First-principles data

Within r2SCAN on r2SCAN+rVV10 geometries, a surface Ir atom (bonded to 9 Ir, and to C of the adsorbate; 0.1 Å above the adsorbate-free surface's top heavy atom) beside intact adsorbed CF3 on bare Ir(111) (coverage 0.98 per nm²) is found to have a ground-state q_Bader(Ir) of 0.07 e and a Bader atomic charge q(Ir) in the core-hole final state, hole charge counted of -0.10 e.